First-principles data

Boltzmann transport with scattering in proportion to the density of states (r2SCAN's bands fitted to HSE06's, with spin-orbit coupling) run on cubic CdS [F-43m, #216], temperature: 600, bands: hse06, doping: 21 finished: Seebeck coefficient with 10²¹ holes per cm³ at 600 K, with scattering in proportion to the density of states = 83 μV/K
Boltzmann transport with scattering in proportion to the density of states (r2SCAN's bands fitted to HSE06's, with spin-orbit coupling) run on rhombohedral ordered Cd0.8Zn0.2S [R3m, #160] finished: Seebeck coefficient with 10²¹ holes per cm³ at 600 K, with scattering in proportion to the density of states = 68 μV/K